Computed values

Compound  System  Functional  Remark  Result
first intermediate in the aqueous cleavage of the Si-H bond of Si(OH)3-H by F⁻  3 further explicit waters, etchant at 1 mol/L, associative path; at this point: adduct  ωB97M-V/SMD//B3LYP-D4  -  Wiberg bond index (WBI) for the Si-H bond to the departing group 0.81; charge of the central Si in Knizia's intrinsic atomic orbital scheme 1.67 e; IAO atomic charge on the departing H atom -0.27 e; WBI of the newly formed Si–F bond 0.45
transition state in the aqueous oxidation of the Si-H bond of SiH(SiH3)2-H (a cluster model of silicon) by HOCl  3 further explicit waters, etchant at 1 mol/L, one-step oxidation; at this point: Si-O forms, H-O forms, Si-H breaks, O-Cl breaks and 2 H transfers  ωB97M-V/SMD//B3LYP-D4  -  Wiberg bond index (WBI) for the Si-H bond to the departing group 0.60; charge of the central Si in Knizia's intrinsic atomic orbital scheme 0.23 e; IAO atomic charge on the departing H atom 0.03 e; Si-O Wiberg bond order (forming bond) 0.12
the first transition state in the aqueous cleavage of the Si-H bond of SiH(SiH3)2-H (a cluster model of silicon) by H2F3⁻  3 further explicit waters, etchant at 1 mol/L, associative path; at this point: Si-F forms and 2 H transfers  ωB97M-V/SMD//B3LYP-D4  -  Wiberg bond index (WBI) for the Si-H bond to the departing group 0.92; charge of the central Si in Knizia's intrinsic atomic orbital scheme 0.40 e; IAO atomic charge on the departing H atom -0.15 e; Si-F Wiberg bond order (forming bond) 0.18
second transition state in the aqueous oxidation of the Si-H bond of Si(SiH3)(PH2)(OH)-H (a cluster model of silicon with phosphorus) by H2O2  3 further explicit waters, etchant at 1 mol/L, multistep oxidation; at this point: H-O forms, Si-H breaks, O-O breaks and H transfer  ωB97M-V/SMD//B3LYP-D4  -  Wiberg bond index (WBI) for the Si-H bond to the departing group 0.57; charge of the central Si in Knizia's intrinsic atomic orbital scheme 0.99 e; IAO atomic charge on the departing H atom -0.20 e
first transition state in the aqueous cleavage of the Si-H bond of Si(OSiH3)3-H (a cluster model of silicon's native oxide) by F⁻  3 further explicit waters, etchant at 1 mol/L, associative path; at this point: Si-F forms  ωB97M-V/SMD//B3LYP-D4  -  Wiberg bond index (WBI) for the Si-H bond to the departing group 0.83; charge of the central Si in Knizia's intrinsic atomic orbital scheme 1.65 e; IAO atomic charge on the departing H atom -0.22 e; Si-F Wiberg bond order (forming bond) 0.21
first transition state in the aqueous oxidation of the Si-H bond of SiH2(GeH3)-H (a cluster model of SiGe) by H2O2  3 further explicit waters, etchant at 1 mol/L, multistep oxidation; at this point: Si-O forms and 2 H transfers  ωB97M-V/SMD//B3LYP-D4  -  Wiberg bond index (WBI) for the Si-H bond to the departing group 0.82; charge of the central Si in Knizia's intrinsic atomic orbital scheme 0.53 e; IAO atomic charge on the departing H atom -0.26 e; Si-O Wiberg bond order (forming bond) 0.26
the first transition state in the aqueous oxidation of the Si-H bond of Si(OSiH3)3-H (a cluster model of silicon's native oxide) by peracetic acid with HF  3 further explicit waters, etchant at 1 mol/L, its parts already together, multistep oxidation; at this point: Si-O forms and H transfer  ωB97M-V/SMD//B3LYP-D4  -  Wiberg bond index (WBI) for the Si-H bond to the departing group 0.81; charge of the central Si in Knizia's intrinsic atomic orbital scheme 1.62 e; IAO atomic charge on the departing H atom -0.21 e; Si-O Wiberg bond order (forming bond) 0.29
first transition state in the aqueous cleavage of the Si-H bond of Si(OH)F2-H by HF2⁻  3 further explicit waters, etchant at 1 mol/L, associative path; at this point: Si-F forms  ωB97M-V/SMD//B3LYP-D4  -  Wiberg bond index (WBI) for the Si-H bond to the departing group 0.84; charge of the central Si in Knizia's intrinsic atomic orbital scheme 1.78 e; IAO atomic charge on the departing H atom -0.22 e; Si-F Wiberg bond order (forming bond) 0.14
first transition state in the aqueous cleavage of the Si-H bond of Si(OH)2F-H by OH⁻  3 further explicit waters, etchant at 1 mol/L, associative path; at this point: Si-O forms  ωB97M-V/SMD//B3LYP-D4  -  Wiberg bond index (WBI) for the Si-H bond to the departing group 0.82; charge of the central Si in Knizia's intrinsic atomic orbital scheme 1.73 e; IAO atomic charge on the departing H atom -0.24 e; Si-O Wiberg bond order (forming bond) 0.10
the second transition state in the aqueous oxidation of the Si-H bond of Si(OH)-H on an edge of a ten-atom cage cut from silicon and capped with H, as on a (100) face (a cluster model of silicon) by H2O2  3 further explicit waters, etchant at 1 mol/L, multistep oxidation; at this point: H-O forms, Si-H breaks, O-O breaks and H transfer  ωB97M-V/SMD//B3LYP-D4  -  Wiberg bond index (WBI) for the Si-H bond to the departing group 0.58; charge of the central Si in Knizia's intrinsic atomic orbital scheme 0.90 e; IAO atomic charge on the departing H atom -0.19 e
the first transition state in the aqueous cleavage of the Si-H bond of Si(OSiH3)3-H (a cluster model of silicon's native oxide) by F⁻ with NH4⁺  3 further explicit waters, etchant at 1 mol/L, its parts already together, associative path; at this point: Si-F forms  ωB97M-V/SMD//B3LYP-D4  -  Wiberg bond index (WBI) for the Si-H bond to the departing group 0.83; charge of the central Si in Knizia's intrinsic atomic orbital scheme 1.64 e; IAO atomic charge on the departing H atom -0.21 e; Si-F Wiberg bond order (forming bond) 0.18
intermediate in the aqueous cleavage of the Si-H bond of SiF3-H by OH⁻  3 further explicit waters, etchant at 1 mol/L, associative path; at this point: adduct  ωB97M-V/SMD//B3LYP-D4  -  Wiberg bond index (WBI) for the Si-H bond to the departing group 0.81; charge of the central Si in Knizia's intrinsic atomic orbital scheme 1.76 e; IAO atomic charge on the departing H atom -0.27 e; WBI of the newly formed Si–O bond 0.71
second transition state in the aqueous oxidation of the Si-H bond of Si(GeH3)F2-H (a cluster model of SiGe) by HO2⁻  3 further explicit waters, etchant at 1 mol/L, multistep oxidation; at this point: H-O forms, Si-H breaks, O-O breaks and H transfer  ωB97M-V/SMD//B3LYP-D4  probably too high, as this functional overestimates saddles with a long O-O bond  Wiberg bond index (WBI) for the Si-H bond to the departing group 0.49; charge of the central Si in Knizia's intrinsic atomic orbital scheme 1.47 e; IAO atomic charge on the departing H atom -0.15 e
second transition state in the aqueous cleavage of the Si-H bond of SiF3-H by F⁻  3 further explicit waters, etchant at 1 mol/L, associative path; at this point: Si-O forms  ωB97M-V/SMD//B3LYP-D4  -  Wiberg bond index (WBI) for the Si-H bond to the departing group 0.82; charge of the central Si in Knizia's intrinsic atomic orbital scheme 1.79 e; IAO atomic charge on the departing H atom -0.27 e; Si-O Wiberg bond order (forming bond) 0.08
first intermediate in the aqueous cleavage of the Si-H bond of SiHF2-H by OH⁻  3 further explicit waters, etchant at 1 mol/L, associative path; at this point: adduct  ωB97M-V/SMD//B3LYP-D4  -  Wiberg bond index (WBI) for the Si-H bond to the departing group 0.84; charge of the central Si in Knizia's intrinsic atomic orbital scheme 1.46 e; IAO atomic charge on the departing H atom -0.26 e; WBI of the newly formed Si–O bond 0.67
second intermediate in the aqueous cleavage of the Si-H bond of SiF3-H by water  3 further explicit waters, in pure water, associative path; at this point: adduct  ωB97M-V/SMD//B3LYP-D4  -  Wiberg bond index (WBI) for the Si-H bond to the departing group 0.83; charge of the central Si in Knizia's intrinsic atomic orbital scheme 1.76 e; IAO atomic charge on the departing H atom -0.24 e; WBI of the newly formed Si–O bond 0.67
first transition state in the aqueous oxidation of the Si-H bond of Si(GeH3)2(SiH3)-H (a cluster model of SiGe) by H2O2  3 further explicit waters, etchant at 1 mol/L, multistep oxidation; at this point: Si-O forms and 2 H transfers  ωB97M-V/SMD//B3LYP-D4  -  Wiberg bond index (WBI) for the Si-H bond to the departing group 0.90; charge of the central Si in Knizia's intrinsic atomic orbital scheme 0.37 e; IAO atomic charge on the departing H atom -0.15 e; Si-O Wiberg bond order (forming bond) 0.32
intermediate in the aqueous cleavage of the Si-H bond of SiH2(GeH3)-H (a cluster model of SiGe) by F⁻  3 further explicit waters, etchant at 1 mol/L, associative path; at this point: adduct  ωB97M-V/SMD//B3LYP-D4  -  Wiberg bond index (WBI) for the Si-H bond to the departing group 0.91; charge of the central Si in Knizia's intrinsic atomic orbital scheme 0.69 e; IAO atomic charge on the departing H atom -0.18 e; WBI of the newly formed Si–F bond 0.29
first transition state in the aqueous cleavage of the Si-H bond of Si(GeH3)2(OH)-H (a cluster model of SiGe) by HF  3 further explicit waters, etchant at 1 mol/L, associative path; at this point: Si-F forms and 2 H transfers  ωB97M-V/SMD//B3LYP-D4  -  Wiberg bond index (WBI) for the Si-H bond to the departing group 0.91; charge of the central Si in Knizia's intrinsic atomic orbital scheme 0.80 e; IAO atomic charge on the departing H atom -0.17 e; Si-F Wiberg bond order (forming bond) 0.28
intermediate in the aqueous cleavage of the Si-H bond of SiH(SiH3)2-H (a cluster model of silicon) by water (helped by F⁻)  3 further explicit waters, etchant at 1 mol/L, associative path; at this point: adduct  ωB97M-V/SMD//B3LYP-D4  -  Wiberg bond index (WBI) for the Si-H bond to the departing group 0.72; charge of the central Si in Knizia's intrinsic atomic orbital scheme 0.40 e; IAO atomic charge on the departing H atom -0.29 e; WBI of the newly formed Si–O bond 0.35
second transition state in the aqueous cleavage of the Si-H bond of Si(OSiH3)3-H (a cluster model of silicon's native oxide) by H2F3⁻  3 further explicit waters, etchant at 1 mol/L, associative path; at this point: Si-F forms and H transfer  ωB97M-V/SMD//B3LYP-D4  -  Wiberg bond index (WBI) for the Si-H bond to the departing group 0.79; charge of the central Si in Knizia's intrinsic atomic orbital scheme 1.63 e; IAO atomic charge on the departing H atom -0.26 e; Si-F Wiberg bond order (forming bond) 0.15
first transition state in the aqueous oxidation of the Si-H bond of Si(OSiH3)3-H (a cluster model of silicon's native oxide) by ClO⁻  3 further explicit waters, etchant at 1 mol/L, multistep oxidation; at this point: Si-O forms  ωB97M-V/SMD//B3LYP-D4  -  Wiberg bond index (WBI) for the Si-H bond to the departing group 0.84; charge of the central Si in Knizia's intrinsic atomic orbital scheme 1.64 e; IAO atomic charge on the departing H atom -0.20 e; Si-O Wiberg bond order (forming bond) 0.16
the intermediate in the aqueous cleavage of the Si-H bond of SiH(GeH3)F-H (a cluster model of SiGe) by F⁻  3 further explicit waters, etchant at 1 mol/L, associative path; at this point: adduct  ωB97M-V/SMD//B3LYP-D4  -  Wiberg bond index (WBI) for the Si-H bond to the departing group 0.90; charge of the central Si in Knizia's intrinsic atomic orbital scheme 1.00 e; IAO atomic charge on the departing H atom -0.20 e
first transition state in the aqueous oxidation of the Si-H bond of Si(GeH3)2(SiH3)-H (a cluster model of SiGe) by HO2⁻  3 further explicit waters, etchant at 1 mol/L, multistep oxidation; at this point: Si-O forms  ωB97M-V/SMD//B3LYP-D4  -  Wiberg bond index (WBI) for the Si-H bond to the departing group 0.84; charge of the central Si in Knizia's intrinsic atomic orbital scheme 0.20 e; IAO atomic charge on the departing H atom -0.21 e; Si-O Wiberg bond order (forming bond) 0.16
the first intermediate in the aqueous cleavage of the Si-H bond of SiF3-H by water  3 further explicit waters, in pure water, associative path; at this point: adduct  ωB97M-V/SMD//B3LYP-D4  -  Wiberg bond index (WBI) for the Si-H bond to the departing group 0.83; charge of the central Si in Knizia's intrinsic atomic orbital scheme 1.80 e; IAO atomic charge on the departing H atom -0.25 e; WBI of the newly formed Si–O bond 0.57
first transition state in the aqueous cleavage of the Si-H bond of Si(GeH3)F2-H (a cluster model of SiGe) by HF2⁻  3 further explicit waters, etchant at 1 mol/L, associative path; at this point: Si-F forms  ωB97M-V/SMD//B3LYP-D4  -  Wiberg bond index (WBI) for the Si-H bond to the departing group 0.88; charge of the central Si in Knizia's intrinsic atomic orbital scheme 1.35 e; IAO atomic charge on the departing H atom -0.19 e; Si-F Wiberg bond order (forming bond) 0.15
transition state in the aqueous oxidation of the Si-H bond of SiH(SiH3)2-H (a cluster model of silicon) by H2SO5  3 further explicit waters, etchant at 1 mol/L, its parts already together, one-step oxidation; at this point: Si-O forms, H-O forms, Si-H breaks, O-O breaks and H transfer  ωB97M-V/SMD//B3LYP-D4  probably too high, as this functional overestimates saddles with a long O-O bond  Wiberg bond index (WBI) for the Si-H bond to the departing group 0.64; charge of the central Si in Knizia's intrinsic atomic orbital scheme 0.25 e; IAO atomic charge on the departing H atom -0.01 e; Si-O Wiberg bond order (forming bond) 0.11
the second transition state in the aqueous cleavage of the Si-H bond of Si(OSiH3)3-H (a cluster model of silicon's native oxide) by HF2⁻  3 further explicit waters, etchant at 1 mol/L, associative path; at this point: Si-O breaks  ωB97M-V/SMD//B3LYP-D4  -  Wiberg bond index (WBI) for the Si-H bond to the departing group 0.80; charge of the central Si in Knizia's intrinsic atomic orbital scheme 1.62 e; IAO atomic charge on the departing H atom -0.26 e
second transition state in the aqueous cleavage of the Si-H bond of Si(OH)-H on an edge of a ten-atom cage cut from silicon and capped with H, as on a (100) face (a cluster model of silicon) by water  3 further explicit waters, in pure water, associative path; at this point: Si-H breaks and 2 H transfers  ωB97M-V/SMD//B3LYP-D4  -  Wiberg bond index (WBI) for the Si-H bond to the departing group 0.44; charge of the central Si in Knizia's intrinsic atomic orbital scheme 1.00 e; IAO atomic charge on the departing H atom -0.30 e
first transition state in the aqueous cleavage of the Si-H bond of Si(OSiH3)(SiH3)(OH)-H (a cluster model of silicon with oxygen) by OH⁻  3 further explicit waters, etchant at 1 mol/L, associative path; at this point: Si-O forms and 2 H transfers  ωB97M-V/SMD//B3LYP-D4  -  Wiberg bond index (WBI) for the Si-H bond to the departing group 0.86; charge of the central Si in Knizia's intrinsic atomic orbital scheme 1.24 e; IAO atomic charge on the departing H atom -0.20 e; Si-O Wiberg bond order (forming bond) 0.06
intermediate in the aqueous cleavage of the Si-H bond of Si(GeH3)3-H (a cluster model of SiGe) by water  3 further explicit waters, in pure water, associative path; at this point: adduct  ωB97M-V/SMD//B3LYP-D4  -  Wiberg bond index (WBI) for the Si-H bond to the departing group 0.89; charge of the central Si in Knizia's intrinsic atomic orbital scheme 0.51 e; IAO atomic charge on the departing H atom -0.15 e; WBI of the newly formed Si–O bond 0.41
first transition state in the aqueous oxidation of the Si-H bond of Si(GeH3)F2-H (a cluster model of SiGe) by peracetic acid  3 further explicit waters, etchant at 1 mol/L, multistep oxidation; at this point: Si-O forms and H transfer  ωB97M-V/SMD//B3LYP-D4  -  Wiberg bond index (WBI) for the Si-H bond to the departing group 0.87; charge of the central Si in Knizia's intrinsic atomic orbital scheme 1.34 e; IAO atomic charge on the departing H atom -0.20 e; Si-O Wiberg bond order (forming bond) 0.30